## K$_{4}$ZnBeO$_{4}$ (I222, No. 23)
QSGW results
least direct gap by QSGW: 7.10 eV